Relaxed structures from a DFT study of S on Zn's site at the perfect screw dislocation in ZnS (F-43m)

They can include metastable forms and reference structures, such as a clean host or a free molecule. Learned potentials proposed many of the starting structures, and made any amorphous part.

The defect in the dipole's cell (S289Zn287, charge -1, net moment 1 μB), relaxed in r2SCAN:
576
Lattice="20.1315 -18.6379 1.9058 19.5898 18.6379 -1.9058 0 0 15.2456" pbc="T T T"
S 11.775 8.854 -0.83
Zn 27.187 9.744 -0.746
S 16.172 5.774 -0.583
S 22.781 5.856 -0.559
S 24.98 8.979 -0.602
Zn 13.969 9.634 -0.595
Zn 18.365 6.578 -0.522
S 18.369 8.91 -0.493
Zn 20.56 9.711 -0.492
S 13.984 11.949 -0.476
S 20.554 12.042 -0.352
Zn 22.744 12.84 -0.411
Zn 16.154 12.774 -0.341
S 22.703 15.169 -0.181
S 16.154 15.096 -0.066
Zn 18.314 15.913 -0.072
S 1.889 -0.376 0.179
Zn 4.066 0.432 0.223
Zn 37.186 0.363 0.274
Zn 11.912 -2.747 0.386
S 8.47 -0.351 0.41
S 35.006 -0.441 0.369
S 4.039 2.755 0.446
Zn 32.723 3.443 0.639
Zn 6.228 3.542 0.618
Zn 30.557 0.303 0.674
S 6.231 5.866 0.666
S 30.525 2.661 0.817
S 32.715 5.786 0.785
Zn 8.442 6.609 0.892
Zn 29.693 -5.901 1.038
S 29.906 -3.64 0.981
Zn 28.301 6.61 1.005
Zn 9.792 -5.762 1.13
S 10.661 2.671 1.067
S 28.291 8.95 1.131
Zn 10.67 9.637 1.058
S 28.297 -0.274 1.231
Zn 10.637 0.346 1.157
Zn 26.086 3.541 1.18
S 12.87 5.75 1.161
S 26.087 5.874 1.202
S 7.591 -6.555 1.317
Zn 12.874 3.421 1.277
Zn 15.068 6.538 1.315
S 15.076 8.864 1.32
Zn 23.867 9.743 1.321
S 9.802 -3.429 1.363
S 17.284 2.682 1.433
S 23.889 2.763 1.39
S 19.474 5.818 1.387
Zn 21.669 6.617 1.352
S 21.671 8.95 1.404
Zn 17.262 9.673 1.419
Zn 28.11 -2.52 1.5
S 15.12 -0.463 1.55
Zn 23.9 0.433 1.543
Zn 19.477 3.486 1.456
S 23.861 12.076 1.472
Zn 5.295 -2.66 1.645
Zn 17.305 0.352 1.62
S 17.263 11.999 1.556
Zn 19.443 12.808 1.574
S 21.717 -0.373 1.661
S 19.416 15.134 1.812
Zn 21.591 15.944 1.76
Zn 31.798 -2.825 1.948
S 19.62 -3.512 2.01
S 26.131 -3.467 2.005
Zn 15.239 -2.767 2.047
Zn 21.797 -2.693 1.98
S 5.174 -0.354 2.11
S 38.319 -0.405 2.148
Zn 0.777 0.401 2.108
Zn 19.759 -15.148 2.327
S 17.51 -6.639 2.333
S 24.135 -6.564 2.33
Zn 19.7 -5.837 2.263
S 13.071 -3.561 2.296
Zn 33.854 0.311 2.324
Zn 7.343 0.452 2.319
S 17.569 -15.944 2.378
S 19.753 -12.817 2.429
Zn 21.948 -12.02 2.438
S 21.948 -9.689 2.416
Zn 17.525 -8.968 2.44
Zn 26.356 -5.793 2.419
Zn 15.328 -12.086 2.533
Zn 24.148 -8.893 2.482
Zn 13.101 -5.876 2.546
S 31.666 -0.496 2.524
S 33.837 2.659 2.517
S 7.341 2.768 2.535
S 15.328 -9.752 2.577
S 28.576 -9.701 2.688
Zn 31.609 6.579 2.716
Zn 29.423 3.47 2.759
S 9.551 5.805 2.83
Zn 10.903 -8.919 2.865
Zn 9.546 3.476 2.928
S 29.406 5.814 2.883
S 30.828 -6.7 2.954
S 10.899 -6.582 2.989
Zn 11.766 6.536 3.046
S 11.776 8.856 2.989
S 27.195 2.786 3.076
Zn 24.978 6.643 3.121
Zn 27.186 9.744 3.062
S 11.801 -0.524 3.208
Zn 27.171 0.47 3.173
S 13.976 2.638 3.213
S 16.173 5.771 3.235
S 24.98 8.976 3.206
Zn 13.968 9.641 3.219
Zn 33 -5.891 3.328
Zn 6.471 -5.783 3.255
Zn 16.171 3.439 3.324
Zn 22.778 3.526 3.293
S 22.779 5.858 3.251
Zn 18.365 6.577 3.293
S 18.37 8.908 3.324
Zn 20.56 9.71 3.322
S 13.977 11.958 3.338
Zn 8.588 -2.618 3.422
Zn 13.98 0.3 3.413
S 20.586 2.726 3.37
Zn 22.742 12.841 3.403
S 6.42 -3.446 3.504
S 25.002 -0.335 3.472
Zn 20.606 0.398 3.547
S 20.553 12.041 3.466
Zn 16.148 12.774 3.472
S 18.422 -0.416 3.552
S 22.702 15.17 3.638
S 33.032 -3.599 3.729
S 16.135 15.096 3.749
Zn 18.3 15.909 3.743
Zn 35.165 -2.766 3.764
S 22.897 -3.477 3.913
Zn 18.514 -2.734 3.891
Zn 25.056 -2.64 3.876
S 16.343 -3.55 3.971
S 1.894 -0.374 3.99
Zn 4.07 0.435 4.034
Zn 37.186 0.361 4.083
S 20.875 -15.91 4.22
S 20.814 -6.601 4.184
Zn 16.4 -5.871 4.233
Zn 23.011 -5.804 4.207
Zn 11.912 -2.747 4.198
S 35.007 -0.446 4.182
S 8.47 -0.349 4.222
Zn 16.442 -15.189 4.304
Zn 23.063 -15.11 4.262
S 23.06 -12.781 4.347
Zn 18.636 -12.061 4.34
S 18.637 -9.729 4.344
Zn 20.833 -8.932 4.313
S 4.041 2.757 4.257
S 16.44 -12.852 4.423
S 25.263 -9.661 4.408
S 14.211 -6.654 4.44
S 27.484 -6.551 4.39
Zn 6.23 3.545 4.429
Zn 25.258 -11.99 4.462
Zn 14.217 -8.982 4.495
Zn 30.555 0.324 4.509
Zn 32.726 3.446 4.454
S 6.233 5.869 4.476
Zn 27.475 -8.884 4.559
S 29.885 -3.565 4.637
S 30.522 2.675 4.634
S 32.715 5.788 4.597
S 12.01 -9.72 4.739
Zn 8.444 6.613 4.702
Zn 29.718 -5.833 4.806
Zn 28.299 6.613 4.814
Zn 9.792 -5.762 4.941
S 10.661 2.675 4.88
S 28.291 8.952 4.94
Zn 10.663 9.666 4.859
Zn 10.637 0.349 4.968
Zn 26.08 3.547 4.998
S 12.868 5.76 4.979
S 26.085 5.877 5.01
S 7.591 -6.556 5.127
S 28.3 -0.271 5.075
Zn 12.874 3.429 5.091
Zn 15.067 6.545 5.13
S 15.072 8.871 5.137
Zn 23.868 9.744 5.13
S 9.803 -3.429 5.174
S 17.286 2.679 5.246
S 23.885 2.765 5.199
S 19.477 5.816 5.2
Zn 21.671 6.616 5.164
S 21.674 8.948 5.215
Zn 17.26 9.675 5.234
Zn 19.478 3.484 5.271
S 23.863 12.076 5.282
S 15.122 -0.465 5.363
Zn 17.307 0.35 5.435
Zn 23.891 0.441 5.371
S 17.253 12.002 5.374
Zn 19.436 12.808 5.389
Zn 5.294 -2.659 5.46
Zn 28.182 -2.519 5.515
S 21.712 -0.375 5.469
S 19.4 15.134 5.631
Zn 21.578 15.942 5.575
Zn 31.774 -2.829 5.715
S 19.612 -3.514 5.815
S 26.154 -3.454 5.843
Zn 21.783 -2.695 5.786
Zn 15.242 -2.768 5.862
S 5.174 -0.352 5.923
Zn 0.781 0.4 5.917
S 38.324 -0.406 5.954
Zn 19.757 -15.149 6.138
S 17.508 -6.64 6.143
S 24.131 -6.562 6.144
Zn 19.698 -5.839 6.074
S 13.072 -3.561 6.109
Zn 33.848 0.312 6.134
Zn 7.343 0.455 6.131
S 17.567 -15.946 6.189
S 19.752 -12.817 6.24
Zn 21.947 -12.02 6.25
S 21.947 -9.689 6.227
Zn 26.346 -5.795 6.243
Zn 15.328 -12.085 6.345
Zn 17.524 -8.969 6.251
Zn 24.148 -8.895 6.295
S 31.664 -0.496 6.336
S 33.836 2.661 6.329
S 7.343 2.771 6.346
S 15.327 -9.752 6.388
Zn 13.101 -5.876 6.357
S 28.576 -9.696 6.501
Zn 31.609 6.585 6.529
Zn 29.413 3.486 6.577
S 9.552 5.814 6.642
Zn 10.903 -8.918 6.675
S 30.812 -6.665 6.741
Zn 9.547 3.483 6.739
S 29.404 5.827 6.694
S 10.899 -6.582 6.8
S 11.761 8.892 6.801
S 27.188 2.797 6.89
Zn 11.761 6.564 6.858
Zn 24.976 6.65 6.93
Zn 27.188 9.746 6.873
S 11.802 -0.523 7.019
Zn 27.163 0.481 7.019
S 13.977 2.639 7.023
S 16.176 5.772 7.045
S 24.981 8.982 7.015
Zn 13.961 9.658 7.031
Zn 32.988 -5.868 7.136
Zn 6.473 -5.782 7.065
Zn 16.173 3.44 7.135
Zn 22.78 3.523 7.112
S 22.781 5.856 7.062
Zn 18.368 6.576 7.104
S 18.373 8.907 7.134
Zn 20.563 9.709 7.133
Zn 8.589 -2.617 7.233
Zn 13.981 0.301 7.224
S 20.588 2.723 7.183
S 13.952 11.977 7.155
Zn 22.744 12.839 7.213
S 6.423 -3.445 7.315
S 24.991 -0.334 7.284
S 20.556 12.039 7.273
Zn 16.132 12.779 7.287
S 18.427 -0.417 7.365
Zn 20.613 0.393 7.367
S 22.703 15.168 7.446
S 32.984 -3.578 7.537
Zn 35.129 -2.767 7.574
S 16.094 15.101 7.569
Zn 18.269 15.908 7.559
S 22.867 -3.483 7.715
Zn 18.526 -2.735 7.71
Zn 25.018 -2.64 7.698
S 16.35 -3.548 7.784
S 1.89 -0.375 7.804
Zn 4.067 0.434 7.847
Zn 37.198 0.363 7.887
S 20.877 -15.91 8.029
S 20.807 -6.605 7.994
Zn 16.403 -5.87 8.046
Zn 23.002 -5.806 8.024
Zn 11.913 -2.746 8.009
S 35.023 -0.442 7.978
S 8.471 -0.348 8.033
Zn 16.441 -15.189 8.116
Zn 23.064 -15.11 8.072
Zn 20.83 -8.934 8.125
S 4.041 2.757 8.069
S 16.44 -12.852 8.235
S 23.061 -12.782 8.158
Zn 18.636 -12.062 8.152
S 18.634 -9.73 8.155
S 25.261 -9.662 8.22
S 27.473 -6.551 8.201
Zn 6.23 3.546 8.241
Zn 25.259 -11.991 8.273
Zn 14.218 -8.979 8.307
S 14.213 -6.651 8.251
S 29.791 -3.502 8.292
Zn 30.519 0.34 8.315
Zn 32.722 3.451 8.265
S 6.236 5.872 8.288
Zn 27.472 -8.884 8.372
S 30.516 2.692 8.443
S 32.716 5.795 8.407
Zn 8.445 6.622 8.515
S 12.011 -9.715 8.55
Zn 29.689 -5.769 8.569
Zn 28.301 6.62 8.631
S 10.662 2.676 8.689
Zn 10.646 9.721 8.666
Zn 9.793 -5.761 8.752
Zn 10.637 0.351 8.778
Zn 26.074 3.568 8.809
S 12.869 5.763 8.78
S 26.083 5.895 8.819
S 28.292 8.958 8.752
S 7.592 -6.554 8.938
S 28.287 -0.301 8.88
Zn 12.874 3.432 8.899
Zn 15.068 6.548 8.937
S 15.073 8.875 8.939
Zn 23.871 9.742 8.943
S 9.803 -3.428 8.985
S 23.888 2.761 9.012
S 19.479 5.816 9.011
Zn 21.673 6.616 8.976
S 21.676 8.948 9.027
Zn 17.263 9.676 9.04
S 17.288 2.679 9.057
Zn 19.48 3.484 9.082
S 23.864 12.075 9.094
S 15.123 -0.464 9.173
Zn 17.308 0.35 9.245
Zn 23.908 0.429 9.21
S 17.257 12.003 9.175
Zn 19.44 12.807 9.195
Zn 5.294 -2.66 9.269
S 21.721 -0.377 9.286
S 19.403 15.133 9.428
Zn 21.58 15.942 9.381
Zn 31.654 -2.748 9.498
Zn 28.104 -2.586 9.457
S 19.629 -3.511 9.633
S 26.055 -3.489 9.635
Zn 21.813 -2.697 9.627
Zn 15.243 -2.768 9.671
S 5.173 -0.353 9.735
Zn 0.772 0.396 9.732
S 38.313 -0.407 9.771
Zn 19.761 -15.149 9.947
Zn 19.702 -5.834 9.889
S 13.073 -3.56 9.919
Zn 33.888 0.352 9.914
Zn 7.342 0.454 9.942
S 17.573 -15.943 9.997
S 19.753 -12.818 10.05
S 21.941 -9.695 10.038
S 17.512 -6.637 9.955
S 24.109 -6.578 9.958
Zn 26.317 -5.802 10.048
Zn 21.947 -12.024 10.061
Zn 17.526 -8.966 10.064
Zn 24.139 -8.904 10.108
S 31.718 -0.415 10.105
S 33.857 2.693 10.136
Zn 15.329 -12.081 10.156
S 15.329 -9.748 10.199
Zn 13.103 -5.873 10.169
S 7.342 2.77 10.158
S 28.573 -9.684 10.316
Zn 31.614 6.591 10.341
Zn 29.42 3.492 10.398
Zn 10.905 -8.914 10.487
Zn 9.546 3.481 10.55
S 9.552 5.812 10.451
S 29.41 5.836 10.508
S 10.901 -6.578 10.611
S 30.765 -6.58 10.552
S 11.763 8.889 10.585
S 27.189 2.835 10.688
Zn 11.762 6.562 10.655
Zn 27.189 9.746 10.688
S 11.802 -0.523 10.829
Zn 27.196 0.518 10.825
S 13.977 2.64 10.831
Zn 24.98 6.648 10.75
S 24.982 8.981 10.831
Zn 13.96 9.661 10.83
Zn 6.474 -5.783 10.877
Zn 16.173 3.441 10.945
Zn 22.784 3.525 10.921
S 16.175 5.773 10.853
S 22.782 5.858 10.875
Zn 18.368 6.577 10.914
S 18.373 8.908 10.943
Zn 20.563 9.709 10.943
S 13.962 11.983 10.942
Zn 32.964 -5.844 10.954
Zn 8.589 -2.618 11.044
Zn 13.981 0.301 11.034
S 20.59 2.724 10.994
Zn 22.745 12.839 11.023
S 6.423 -3.446 11.125
S 25.026 -0.352 11.097
S 20.556 12.04 11.082
Zn 16.143 12.785 11.087
S 18.426 -0.416 11.176
Zn 20.613 0.394 11.175
S 32.889 -3.542 11.335
S 16.11 15.108 11.343
S 22.703 15.168 11.254
Zn 35.071 -2.752 11.387
S 29.452 -2.519 11.408
Zn 18.283 15.912 11.353
S 22.92 -3.467 11.546
Zn 18.522 -2.734 11.516
S 16.348 -3.547 11.594
Zn 25.141 -2.676 11.632
S 1.888 -0.377 11.615
Zn 4.065 0.431 11.658
Zn 37.182 0.359 11.706
S 20.873 -15.914 11.842
S 20.814 -6.598 11.808
Zn 23.01 -5.785 11.846
Zn 11.914 -2.746 11.821
S 34.998 -0.432 11.797
S 8.47 -0.349 11.844
Zn 16.459 -15.172 11.924
Zn 23.061 -15.114 11.884
Zn 20.836 -8.926 11.938
Zn 16.404 -5.868 11.857
S 4.038 2.754 11.881
S 16.449 -12.839 12.045
S 23.058 -12.786 11.97
Zn 18.644 -12.054 11.963
S 18.64 -9.723 11.967
S 25.253 -9.67 12.032
S 27.443 -6.558 12.016
Zn 25.256 -11.997 12.086
Zn 14.221 -8.976 12.118
S 14.214 -6.649 12.063
Zn 30.529 0.35 12.118
Zn 6.228 3.54 12.053
Zn 32.744 3.47 12.074
S 6.231 5.865 12.1
Zn 27.456 -8.886 12.189
S 32.727 5.809 12.22
S 30.552 2.714 12.255
Zn 8.441 6.609 12.327
S 12.013 -9.709 12.362
Zn 28.302 6.616 12.445
Zn 29.663 -5.91 12.471
S 10.661 2.675 12.5
Zn 10.667 9.64 12.488
Zn 9.794 -5.76 12.564
S 28.328 -0.212 12.646
Zn 10.637 0.35 12.589
Zn 26.087 3.553 12.629
S 12.867 5.761 12.584
S 26.087 5.885 12.639
S 28.293 8.955 12.566
Zn 12.873 3.43 12.706
Zn 15.065 6.547 12.743
S 15.071 8.875 12.741
S 7.592 -6.554 12.75
S 9.804 -3.428 12.796
S 23.891 2.764 12.821
S 19.478 5.817 12.822
Zn 21.672 6.616 12.788
S 21.674 8.949 12.839
Zn 17.26 9.678 12.848
Zn 23.869 9.742 12.756
S 17.287 2.68 12.867
Zn 19.48 3.484 12.892
S 23.863 12.075 12.906
S 15.122 -0.464 12.984
Zn 23.913 0.43 12.981
S 17.257 12.006 12.981
Zn 19.441 12.809 13.004
S 29.682 -3.641 13.08
Zn 5.295 -2.661 13.08
S 21.72 -0.374 13.093
Zn 17.308 0.35 13.056
S 19.406 15.136 13.232
Zn 21.584 15.943 13.189
S 19.618 -3.511 13.441
Zn 31.861 -2.838 13.399
Zn 21.796 -2.699 13.408
S 26.309 -3.393 13.481
Zn 15.243 -2.767 13.483
S 5.173 -0.355 13.546
Zn 0.772 0.398 13.543
S 38.313 -0.405 13.582
Zn 19.702 -5.835 13.698
S 13.073 -3.56 13.731
S 17.57 -15.945 13.81
Zn 19.759 -15.15 13.76
S 17.511 -6.635 13.767
S 24.132 -6.564 13.766
Zn 26.314 -5.657 13.841
Zn 33.849 0.318 13.752
Zn 7.342 0.451 13.753
S 19.754 -12.818 13.862
Zn 21.948 -12.02 13.873
S 21.947 -9.69 13.85
Zn 17.529 -8.963 13.875
Zn 24.147 -8.886 13.919
S 31.673 -0.506 13.938
Zn 15.338 -12.073 13.968
S 15.332 -9.742 14.011
Zn 13.103 -5.874 13.981
S 33.843 2.665 13.951
S 7.34 2.766 13.97
S 28.574 -9.702 14.124
Zn 29.417 3.47 14.192
Zn 31.609 6.583 14.152
Zn 10.905 -8.916 14.3
S 9.55 5.803 14.264
S 29.407 5.818 14.321
S 30.821 -6.69 14.392
S 10.9 -6.579 14.424
Zn 9.545 3.474 14.363
Zn 27.179 0.428 14.545
S 27.194 2.779 14.51
Zn 11.766 6.534 14.476
S 11.801 -0.524 14.64
S 13.975 2.639 14.641
Zn 24.979 6.645 14.561
Zn 6.473 -5.784 14.689
Zn 22.784 3.522 14.728
Zn 33.002 -5.889 14.773
Zn 13.979 0.301 14.844
S 20.589 2.725 14.806
Zn 16.17 3.442 14.754
S 6.422 -3.447 14.936
Zn 8.589 -2.619 14.855
S 24.997 -0.343 14.902
S 18.427 -0.415 14.988
Zn 20.614 0.395 14.98
S 33.051 -3.602 15.198
Zn 35.177 -2.76 15.206
Zn 25.047 -2.69 15.208
S 22.875 -3.482 15.347
Zn 18.523 -2.734 15.328
S 16.348 -3.547 15.407
S 20.811 -6.604 15.619
Zn 23.009 -5.802 15.637
S 20.873 -15.912 15.654
Zn 16.447 -15.187 15.738
Zn 23.061 -15.112 15.696
Zn 20.833 -8.932 15.747
Zn 16.403 -5.869 15.669
S 23.059 -12.784 15.781
Zn 18.639 -12.061 15.775
S 18.637 -9.729 15.779
S 25.259 -9.666 15.842
S 27.472 -6.556 15.807
S 16.444 -12.851 15.858
Zn 25.256 -11.993 15.896
Zn 14.219 -8.979 15.93
S 14.213 -6.651 15.875
Zn 27.467 -8.88 15.992
S 12.011 -9.716 16.175
